Computed values

TiAl3 (I4/mmm), argon diffusing interstitially, at rest Ar takes a site of Al and pushes that atom out, in the slowest direction, along [001]
functional: r2SCAN+rVV10 + harmonic transition-state theory on rescaled r2SCAN geometries and vibrations
remark: not checked against measurements; the lowest interstitial has a host atom off its site, which may take a high barrier to reach; in the undisturbed crystal it would dissolve less, bind to vacancies much more strongly and perhaps move faster; one saddle of the network is mostly a move of host atoms, with an assumed prefactor; most of the impurity would be trapped at vacancies, so a measured diffusivity would be lower; reaching this path from the most stable site may cost more
log10 diffusivity (m²/s, T = 100 °C): -32.4
log10 diffusivity (m²/s, T = 400 °C): -21.0
log10 diffusivity (m²/s, T = 800 °C): -15.8
diffusion activation energy Q (from the slope of the Arrhenius plot at 400 °C): 1.88 eV
base-10 logarithm of the Arrhenius prefactor for diffusion in m²/s at 400 °C: -7.0

a perfect crystal of fluorite NiSi2, pulled normal to (111) at 0 K with the lateral lattice held and no shear, in its smallest cell, which allows no slip
functional: PBEsol
remark: not checked against measurements
ideal tensile strength (maximum normal stress): 31.0 GPa

SiC (F-43m), Fe on Si's site at the Si core of the Lomer edge dislocation, Burgers vector 1/2⟨110⟩, line along ⟨110⟩, glide plane (001), core structure: 5/7 ring, one defect per 12.3 Å of line
functional: r²SCAN
remark: this method missed its lab check in Si; the crystal between the cell's cores is strongly sheared
binding energy to the dislocation in charge state -1 (positive = attractive): 1.01 eV
binding energy to the dislocation in charge state +1 (positive = attractive): 0.84 eV
binding energy to the dislocation in charge state 0 (positive = attractive): 1.09 eV

Ir (Fm-3m), substitutional osmium impurity (OsIr)
functional: r²SCAN
remark: not checked against measurements
heat of solution of Os from bulk osmium: -0.01 eV

IrSi (Pnma), dissolved Ca, rich limits set by the pure elements or spontaneous vacancies, ignoring other compounds
functional: PBEsol on r2SCAN geometries
remark: the same calculation in r2SCAN missed its lab check; may not be converged with the cell's size; this route is in doubt
activation energy for Si-vacancy-mediated diffusion at equilibrium under Ir-rich conditions, referenced to the most stable site: 2.72 eV
equilibrium Ea for Si-vacancy-assisted diffusion from the ground-state site, Si-rich: 6.57 eV

amorphous Ga-Zn-O with Ga:Zn = 1:1, O atom (bonded to 2 Ga and 1 Zn; 2.68 Å from the defect) at interstitial H (charge -1; as a hydroxyl; nearest metals Zn at 2.4 Å, Ga at 2.4 Å, Zn at 2.4 Å, Zn at 2.6 Å and Ga at 3.2 Å)
functional: LAK on r2SCAN geometries
remark: such values missed their lab check; a learned potential made the glass; metals trap two of the electrons; includes a lasting rearrangement of the glass
NQCC C_Q for ¹⁷O: 4.70 MHz

a free-standing (201) film of 8 cation layers cut from antipolar orthorhombic (Pbca) ZrO2, indexed on a 10.1 × 5.3 × 5.1 Å cell, with 6 H2O taken up on each face per 75 Å² cell
functional: r2SCAN+rVV10
remark: not checked against measurements
formation energy relative to monoclinic P21/c bulk and gas-phase H2O at 0 K: 1.4 meV per cation
energy of the parent bulk crystal relative to the bulk monoclinic (P21/c) phase: 21.0 meV per cation

hydroxylated (101) face of α-cristobalite SiO2 with 4.9 OH nm⁻² present as single silanols, band of the symmetric C-H stretch of CH2 bonded to C and Zn (one mode per cell) at the reacting site after the step Hf-O-H* + ZnEt2 → Hf-O-ZnEt* + C2H6 (earlier: HfCl4 binds at O-H and loses Cl as HCl, then H2O replaces the grafted group's Cl with OH, releasing HCl (three times)), 1.6 nm² cell
functional: PBEsol
remark: such values missed their lab check in r2SCAN+rVV10; another conformer than in r2SCAN+rVV10; the product may have lower forms
harmonic wavenumber: 2951 1/cm